Computed values

formula & space group & functional & V/N [Å³ per atom] \\
\hline
Pd$_{4}$BaAs$_{4}$ & I4/m & DFT-r2SCAN & 22.4 \\
CdCsSb & P-6m2 & r2SCAN+rVV10 & 39.7 \\
Rb$_{2}$SiAs$_{2}$F$_{12}$ & R-3 & DFT-r2SCAN & 18.0 \\
Na$_{3}$SbSeS$_{3}$ & R3m & DFT-HSE06 & 24.3 \\